First-principles data

crystal, symmetry, functional, closest interatomic contact involving antimony [Å]
antimony sulfide iodide (SbSI), "P2₁/m, No. 11", PBE+D3(BJ), 2.524